Computed values

At the r2SCAN meta-GGA level, calcite-type indium borate (R$\bar{3}$c, #167) shows a mass-specific heat capacity at room temperature of 0.460 J/(g K). At the HSE06 + SOC level, potassium arsenide (P6$_3$/mmc, #194) shows a σ$_a$/τ (undoped, 600 K) of 0.019 ×10¹⁸ per Ω m s, a σ$_a$/τ (undoped, 900 K) of 0.29 ×10¹⁸ per Ω m s, a c-axis electrical conductivity per relaxation time σ/τ of the undoped material at 600 K of 0.026 ×10¹⁸ per Ω m s and a c-axis electrical conductivity per relaxation time σ/τ of the undoped material at 900 K of 0.39 ×10¹⁸ per Ω m s. According to r2SCAN meta-GGA, the zinc beryllium selenide ZnBeSe$_2$ (Cm, #8) has a stiffness matrix element C$_{11}$ of 141 GPa, a stiffness matrix element C$_{12}$ of 31.8 GPa, a stiffness matrix element C$_{13}$ of 43.0 GPa, a stiffness matrix element C$_{22}$ of 130 GPa, a stiffness matrix element C$_{23}$ of 49.3 GPa and a stiffness matrix element C$_{33}$ of 128 GPa. At the r2SCAN + SOC level, free carriers (electrons) in ZnInON (Pmc2$_1$, #26) (remark: The undoped crystal's own electrons and holes change the coefficient by 10 μV/K or more up to 10¹⁸ per cm³ at 600 K and up to 10¹⁹ at 900 K, and the second set's often at heavier doping and lower temperature too. Those values hang on the gap, and on giving electrons and holes the same relaxation time. r2SCAN usually makes a gap too narrow. HSE06 gives these bands a gap of 1.10 eV) shows a thermoelectric power at room temperature and a carrier density of 1e+18 cm⁻³ of -156 μV K⁻¹ and a thermoelectric power at room temperature and a carrier density of 1e+19 cm⁻³ of -55 μV K⁻¹. At the r2SCAN meta-GGA level, melilite-type barium magnesium disilicate shows an rms vibrational amplitude of barium along a single axis at T = 298 K of 0.085 Å, an rms vibrational amplitude of magnesium along a single axis at T = 298 K of 0.079 Å, an rms vibrational amplitude of silicon along a single axis at T = 298 K of 0.071 Å and an rms vibrational amplitude of oxygen along a single axis at T = 298 K of 0.094 Å. At the r2SCAN + SOC level, the calcium yttrium copper sulfide CaYCuS$_3$ (Cmcm, #63) shows an intrinsic thermopower at 900 K with a scattering rate proportional to the density of states of -792 μV K⁻¹. According to HSE06 + SOC, hole-type charge carriers in Na$_8$CeSi$_6$O$_{18}$ (R$\bar{3}$m, #166) (remark: The holes are so heavy that they may hop rather than move in bands, which the calculation assumes) has a thermoelectric power at room temperature and a carrier density of 1e+18 cm⁻³ of 744 μV K⁻¹, a thermoelectric power at room temperature and a carrier density of 1e+19 cm⁻³ of 546 μV K⁻¹, a thermoelectric power at room temperature and a carrier density of 1e+20 cm⁻³ of 348 μV K⁻¹ and a thermoelectric power at room temperature and a carrier density of 1e+21 cm⁻³ of 155 μV K⁻¹. According to r2SCAN meta-GGA, the hafnium vanadium sulfide HfV$_4$S$_8$ (P6$_3$/mmc, #194) (remark: without LO-TO splitting) has a highest optical phonon frequency at Γ of 446 cm⁻¹. At the r2SCAN + SOC level, monoclinic Ag2ZnSnTeS3 (No. 8) (remark: The undoped crystal's own electrons and holes change the coefficient by 10 μV/K or more up to 10¹⁹ per cm³ at 600 K and up to 10²⁰ at 900 K, and the second set's often at heavier doping and lower temperature too. Those values, of which some even have their sign reversed, hang on the gap, and on giving electrons and holes the same relaxation time. r2SCAN usually makes a gap too narrow. HSE06 gives these bands a gap of 0.89 eV) shows an intrinsic electron or hole concentration at room temperature of 1.2e+16 cm^-3, an intrinsic electron or hole concentration at 600 K of 1.1e+18 cm^-3 and an intrinsic electron or hole concentration at 900 K of 6.8e+18 cm^-3. According to r2SCAN + SOC, free carriers (electrons) in β-magnesium sulfate has a thermoelectric power at room temperature and a carrier density of 1e+18 cm⁻³ of -407 μV K⁻¹, a thermoelectric power at room temperature and a carrier density of 1e+19 cm⁻³ of -216 μV K⁻¹ and a thermoelectric power at room temperature and a carrier density of 1e+20 cm⁻³ of -70 μV K⁻¹. At the HSE06 + SOC level, free carriers (electrons) in delta-tantalum oxynitride shows a thermoelectric power at room temperature and a carrier density of 1e+18 cm⁻³ of -421 μV K⁻¹, a thermoelectric power at room temperature and a carrier density of 1e+19 cm⁻³ of -227 μV K⁻¹ and a thermoelectric power at room temperature and a carrier density of 1e+20 cm⁻³ of -75 μV K⁻¹. According to r2SCAN meta-GGA, strontium pyroniobate (Cmc2$_1$, #36) (remark: signs depend on the cell's orientation) has an ionic contribution to the Pockels coefficient r$_{33}$ of -20.4 pm/V, an ionic contribution to the Pockels coefficient r$_{51}$ of -15.3 pm/V, an ionic contribution to the Pockels coefficient r$_{13}$ of -8.22 pm/V, an ionic contribution to the Pockels coefficient r$_{23}$ of -7.25 pm/V and an ionic contribution to the Pockels coefficient r$_{42}$ of -2.53 pm/V. At the r2SCAN+rVV10 and r2SCAN level, hexagonal lanthanum copper tin selenide (La3CuSnSe7) (No. 173) shows a mean LO phonon frequency ω$_{LO}$ of 21 meV. According to r2SCAN meta-GGA, the Fe-Al compound FeAl$_2$ (Fddd, #70) has a root mean square displacement (RMSD) of Fe along the crystallographic a axis at 298 K of 0.067 Å, an rms displacement of Fe along the b axis at 298 K of 0.064 Å, a u$_{rms}$ of Fe along c at 298 K of 0.060 Å, a root mean square displacement (RMSD) of Al along the crystallographic a axis at 298 K of 0.075 Å, an rms displacement of Al along the b axis at 298 K of 0.080 Å and a u$_{rms}$ of Al along c at 298 K of 0.071 Å. According to r2SCAN meta-GGA, the lanthanum gold oxide LaAuO$_3$ (Pbcm, #57) has a wavenumber shift per unit pressure of the highest-lying mode of 4.1 cm-1/GPa, a Grüneisen parameter γ$_i$ of the highest-wavenumber mode of 0.69, a minimum phonon Gruneisen parameter with a low-frequency cutoff of 50 cm-1 of 0.1 and a K of 111 GPa. At the r2SCAN meta-GGA level, the zirconium tin oxide ZrSnO$_4$ (C2/c, #15) shows an avg. on-site spring constant k of Zr of 309 N/m, an avg. on-site spring constant k of Sn of 417 N/m and an avg. on-site spring constant k of O of 224 N/m.